Calculated properties

ordered Cd0.5Zn0.5Te0.375S0.625 (space group #8) was studied in r2SCAN, where its harmonic mean of the directional hole effective masses equals 0.419 m_e.
A two-dimensional (2D) nanosheet of In2S3 (space group #55) (1-layer-thick film) was studied in r²SCAN+D3(BJ)-ATM, where its harmonic mean of the directional hole effective masses equals 0.670 m_e.
Rb2PdH4 (space group #139) was studied in r2SCAN (remark: doubtful), where its harmonic mean of the directional hole effective masses equals 7.453 m_e.
Within LAK, Ca3PBr3 (space group #221) is found to have a harmonic mean of the directional hole effective masses of 0.500 m_e.
Within PBEsol, Ba2SrSi3O9 (space group R-3m) is found to have a harmonic mean of the directional hole effective masses of 1.698 m_e and a mixing enthalpy with respect to R-3m BaSiO3 and R-3m SrSiO3 of 11.77 meV atom⁻¹.
Within PBEsol, Sr5CaSeTe5 (space group #8) is found to have a harmonic mean of the directional hole effective masses of 0.334 m_e and a mixing enthalpy with respect to C2/m Sr6SeTe5 and C2/m Ca6SeTe5 of 6.477 meV atom⁻¹.
Within HSE06, ordered KInAs0.25P0.75 (space group #1) is found to have a harmonic mean of the directional hole effective masses of 0.815 m_e and a mixing enthalpy with respect to C2/m KInP and C2/m KInAs of 1.342 meV atom⁻¹.
Within rev-vdW-DF2, Mg2Al2S5 (space group C2/m) is found to have a harmonic mean of the directional hole effective masses of 0.821 m_e.
Within TM, CdPSe2S (space group #12) (remark: doubtful) is found to have a harmonic mean of the directional hole effective masses of 0.735 m_e.
Within rVV10, NiO2 (space group R-3m) is found to have a harmonic mean of the directional hole effective masses of 3.358 m_e.
Within LAK, ordered CdSe0.5S0.25Te0.25 (space group #8) is found to have a harmonic mean of the directional hole effective masses of 0.331 m_e.
Within r2SCAN, La2Si2O7 (space group #96) (remark: doubtful) is found to have a harmonic mean of the directional hole effective masses of 2.228 m_e.
Within r²SCAN+D3(BJ)-ATM, MgCd4S3Te2 (space group I-4m2) (remark: doubtful) is found to have a harmonic mean of the directional hole effective masses of 0.394 m_e.
Within PBEsol, Pd2SnPbF12 (space group #166) is found to have a harmonic mean of the directional hole effective masses of 2.719 m_e.
Within LDA, ordered Sr0.5Ca0.5ZrO3 (space group #31) (remark: doubtful) is found to have a harmonic mean of the directional hole effective masses of 4.317 m_e.
Within rVV10, a two-dimensional (2D) nanosheet of In2S2Se (space group #166) (2L) (remark: doubtful: the cells may differ in a second way, such as a distortion that only some of them made, so their differences needn't come from the stated change) is found to have a harmonic mean of the directional hole effective masses of 1.629 m_e.
SrPb4Se5 (space group Immm) was studied in GLLB-SC, where its harmonic mean of the directional hole effective masses equals 0.241 m_e.
A sheet of Sn3S4Se2 (space group C2/m) (1 layer) was studied in rev-vdW-DF2, where its harmonic mean of the directional hole effective masses equals 0.419 m_e.
Hf4Pt2NiPdGe4 (space group Cm) was studied in LDA, where its harmonic mean of the directional hole effective masses equals 0.443 m_e.
Within r²SCAN+D4+SOC, InAl2As2Sb (space group #119) is found to have a harmonic mean of the directional hole effective masses of 0.169 m_e.
Within PBEsol, InBN2 (space group #122) (remark: doubtful) is found to have a harmonic mean of the directional hole effective masses of 0.874 m_e.
Within r²SCAN+rVV10, RbNiInCl6 (space group P312) (remark: doubtful) is found to have a harmonic mean of the directional hole effective masses of 3.749 m_e.
Within r2SCAN, ordered LiBSe1.5S0.5 (space group #5) is found to have a harmonic mean of the directional hole effective masses of 0.416 m_e and a mixing enthalpy with respect to I-42d LiBSe2 and I-42d LiBS2 of 2.439 meV atom⁻¹.
Within rev-vdW-DF2, RuAg2O2F4 (space group C2/m) (remark: doubtful) is found to have a harmonic mean of the directional hole effective masses of 2.066 m_e.